First-principles data

r²SCAN run on wurtzite gallium mononitride, tungsten hopping between interstitial positions, path: the lowest for long-range travel within one plane, charge +2 (remark: not checked against measurements) finished: E_mig = 1.07 eV
transition-state theory on rev-vdW-DF2//r2SCAN+rVV10 run on amorphous HfO2 surface with an OH density of 6.7 nm⁻², reaction O-H* + HfCl4 → O-HfCl3* + HCl at a full inhibitor layer of bis(dimethylamino)dimethylsilane (bound by SiMe2(NMe2)2 + H* → SiC4H12N* + C2H7N; 1.7 per nm²), less one molecule per cell,, 1.19 nm² periodic slab, gas held at 10 Pa (remark: not checked against measurements; from a constrained structure, not a true saddle; one patch of a glass that a learned potential made; the true top may be higher; with estimated vibrations) finished: kB T² d ln k/dT for the reaction from the adsorbed state at 250 °C = 0.75 eV, log10 of the forward rate constant from the adsorbed state (s⁻¹) at 250 °C = 5.9, decadic logarithm of the reaction probability per incident molecule at 250 °C = 0.0
ωB97M-V/SMD//B3LYP-D4 run on Si–Si bond rupture on H₂O attack in aqueous medium (silicon represented by the cluster SiH2(OH)–SiF3), associative pathway in pure water, 3 extra explicit H2O (remark: this method missed its lab check) finished: ΔG‡ at 25 °C (maximum rise in G from the reactants or any prior minimum) = 49.2 kJ mol⁻¹, common logarithm of the transition-state theory (TST) rate per bond per second in pure water at 25 °C = 4.2
r2SCAN+rVV10 run on H2S(ads) on Si0.5Ge0.5(100)-(2×1)-Cl, with two Cl per dimer, one on each atom, undissociated, 0.82 molecules/nm² (remark: one random arrangement of the alloy) finished: slab deformation energy = 0.00 eV, E(adsorbate in adsorbed geometry) − E(relaxed free adsorbate) = 0.00 eV, ΔE_int of the deformed adsorbate and slab = -0.17 eV, adsorption energy contribution from nonlocal vdW correlation = -0.10 eV, change in zero-point vibrational energy on adsorption = 0.03 eV, highest harmonic ν̃ of the adsorbate = 2713 cm^-1